DFT results

| Compound | System | Method | Remark | Result |
|---|---|---|---|---|
| bare Ru(0001) | reaction HfCl4 → HfCl3* + Cl* at a full inhibitor layer of butanal (bound by butanal → C4H7O* + ½ H2; 3.8 per nm²), less one molecule per cell,, 1.57 nm² cell, gas at 10 Pa | transition-state theory on rev-vdW-DF2//r²SCAN+rVV10 | not checked against measurements; from a constrained structure, not a true saddle; the inhibitors move aside, over an unknown barrier; the product can fall back, so it assumes a further step that takes 1 s; with estimated vibrations | log10 of the net rate per site in s⁻¹ at 150 °C, ignoring competing reactions 3.0; log10 of the net rate per site in s⁻¹ at 250 °C, ignoring competing reactions 2.6; log10 of the net rate per site in s⁻¹ at 350 °C, ignoring competing reactions 2.3 |
| gas-phase DEA reaction SnFBr + e⁻ → SnBr + F⁻ | - | ωB97M-V//ωB97X-D3(BJ) | not checked against measurements | thermochemical threshold at 0 K 1.69 eV |
| gas-phase conversion of MoF$_6$ to Mo(OOH)F$_5$ via protonolysis by H$_2$O$_2$ with release of HF | - | PBE0-D3(BJ)//ωB97X-D3(BJ) | the same calculation in ωB97M-V missed its lab check on transition metals' reaction enthalpies | molar reaction enthalpy Δ$_r$H at T = 298 K -6.6 kJ mol⁻¹ |
| bare (0001)-oriented β-Si$_3$N$_4$ surface | surface Si atom (bonded to 3 N, and to C of the adsorbate; 0.2 Å below the adsorbate-free surface's top heavy atom) beside intact adsorbed RuCp2, surface concentration Γ = 0.67 nm⁻² | HSE06 ΔSCF on r²SCAN+rVV10 geometries | its lab check passed, but had no case like this; the surface is metastable, as it has a lower form; partly dissociated, with a bond stretched by over 18% | Si 2p3/2 core ionization energy (relative to the vacuum level of the surface with no adsorbate, calibrated using one experimental peak) 106.64 eV; ΔE$_B$(Si 2p3/2) relative to the substrate line -0.17 eV |
| amorphous InGaZnO4 | Ga atom (neighbours O at 1.86, 1.91, 1.93, 1.95 and 2.17 Å; nearest metal Ga at 2.76 Å), defect-free, quenched sample 8 | r²SCAN | not checked against measurements; a learned potential made the glass | initial-state Ga 1s binding energy relative to the average for gallium in the defect-free film 0.29 eV |
| amorphous SiO2 with 4.1 OH per nm² | reaction O-[C3H9Si]* + Ru(acac)2(CO)2 → O-Ru(acac)(CO)2* + [C3H9Si]acac (Ru(acac)2(CO)2 = bis(acetylacetonato)dicarbonylruthenium) at a full inhibitor layer of (dimethylamino)trimethylsilane (bound by SiMe3(NMe2) + H* → SiC3H9* + C2H7N; 2.8 per nm²), less one molecule per cell,, 1.45 nm² cell | ωB97M-V//r²SCAN+rVV10 | not checked against measurements; a higher saddle may lie on the way; one patch of a glass that a learned potential made; the slab has a lower form | TS energy relative to separated reactants 1.97 eV |
| unsupported (001) nanosheet comprising 5 cationic layers of orthorhombic Pbcn-HfO$_2$ | hkl relative to a 4.9 Å × 5.7 Å × 5.2 Å cell, unpassivated | r²SCAN+rVV10 | not checked against measurements | cation layer 1 effective coordination number (layers numbered from the surface, mean of top and bottom) 4.6; cation layer 2 effective coordination number (layers numbered from the surface, mean of top and bottom) 5.9; cation layer 3 effective coordination number (layers numbered from the surface, mean of top and bottom) 5.9 |
| N on O's site in amorphous In-Ga-Zn oxide (In:Ga:Zn = 2:2:1) | at an O site originally bonded to Ga at 1.85 Å, Ga at 1.86 Å, In at 2.25 Å | r²SCAN | a learned potential made the glass; not checked against measurements, and a related check on crystals missed; a single hole may be bound too weakly; one site in one model | effective U of the defect 0.98 eV |